Simulation summary

- breaking of the Si-O bond in a cluster model of SiO2, Si(OSiH3)2F-OSiH3, on reaction with F⁻ in the aqueous phase, 3 added explicit waters, c(etchant) = 1 mol/L, along the associative path: ωB97M-V/C-PCM//B3LYP-D4 (remark: this method missed its lab check) Gibbs energy of the intermediate relative to the separated reactants (adduct, 25 °C) 1.3 kJ/mol
- the aqueous cleavage of the Si-F bond of Si(SiH3)3-F (a cluster model of silicon after a halogen's etch) by water, 6 further explicit waters, in pure water, associative path: ωB97M-V/SMD//B3LYP-D4 (remark: this method missed its lab check) Gibbs energy of the intermediate relative to the separated reactants (adduct, 25 °C) 56.1 kJ/mol
- H3PO4-induced Si-Br cleavage in Si(SiH3)3-Br (halogen-etched Si cluster model, aqueous), 3 added explicit waters, c(etchant) = 1 mol/L, along the associative path: PBE0-D3(BJ)/SMD//B3LYP-D4 (remark: this method missed its lab check) Gibbs energy of the intermediate relative to the separated reactants (adduct, 25 °C) 12.0 kJ/mol, Gibbs energy of the second transition state relative to the separated reactants (Si-Br breaks and H transfer, 25 °C) 17.7 kJ/mol
- HF attack on the phosphosilicate glass (PSG) model cluster Si(OH)3-OPO(OH)2 in water with rupture of the Si–O bond, 3 added explicit waters, c(etchant) = 1 mol/L, along the associative path: ωB97M-V/SMD//B3LYP-D4 (remark: this method missed its lab check) Gibbs energy of the intermediate relative to the separated reactants (adduct, 25 °C) -19.7 kJ/mol
- the aqueous cleavage of the Si-O bond of Si(OH)2-O in the ring Si(OH)2O(Si(OH)2O)2 (a cluster model of strained SiO2) by HF2⁻, 3 further explicit waters, etchant at 1 mol/L, associative path: r2SCAN-D4/SMD//B3LYP-D4 (remark: this method missed its lab check) Gibbs energy of the intermediate relative to the separated reactants (adduct, 25 °C) 1.2 kJ/mol
- aqueous cleavage of the Si-O bond of Si-OH at a corner of the cage Si4O6, whose other corners bear H (a cluster model of SiO2) by F⁻, 3 added explicit waters, c(etchant) = 1 mol/L, along the associative path: ωB97M-V/C-PCM//B3LYP-D4 (remark: this method missed its lab check) Gibbs energy of the intermediate relative to the separated reactants (adduct, 25 °C) -4.1 kJ/mol, Gibbs energy of the second transition state relative to the separated reactants (Si-O breaks and H transfer, 25 °C) 107.9 kJ/mol, Gibbs energy of the product complex relative to the separated reactants (25 °C) 107.0 kJ/mol
- reaction of NH3 with Ti(OH)3–OTi(OH)3 (model compound for TiO2) that cleaves the Ti–O linkage in aqueous solution, 3 additional explicit water molecules, 1 M etchant, pathway in which the metal first binds the incoming group: ωB97M-V/SMD//B3LYP-D4 (remark: this method missed its lab check; includes the metal's uptake of water; the metal may hold too few waters; forms with a further bridge, which can be much lower, were left out) Gibbs energy of the intermediate relative to the separated reactants (with the bond whole and a new group other than water on the metal, 25 °C) -0.5 kJ/mol, Gibbs energy of the second transition state relative to the separated reactants (Ti-O breaks, 25 °C) 31.7 kJ/mol, Gibbs energy of the product complex relative to the separated reactants (25 °C) 30.7 kJ/mol
- the aqueous cleavage of the Hf-O bond of Hf(OH)3-OY(OH)2(H2O) (a cluster model of doped or mixed HfO2) by HF, 3 further explicit waters, etchant at 1 mol/L, a path on which the metal first binds the new group: r2SCAN-D4/SMD//B3LYP-D4 (remark: this method missed its lab check; a structure keeps a stray imaginary mode; includes the metal's uptake of water; the metal may hold too few waters; forms with a further bridge, which can be much lower, were left out) Gibbs energy of the intermediate relative to the separated reactants (with the bond whole and a new group other than water on the metal, 25 °C) -149.9 kJ/mol
- the aqueous cleavage of the Ga-P bond of Ga(OH)2(H2O)-PH2 (a cluster model of GaP) by water, 2 further explicit waters, in pure water, hydrolysis: ωB97M-V/SMD//B3LYP-D4 (remark: this method missed its lab check; includes the metal's uptake of water; the metal may hold too few waters) Gibbs energy of the intermediate relative to the separated reactants (with the bond whole and no new group other than water on the metal, 25 °C) 10.9 kJ/mol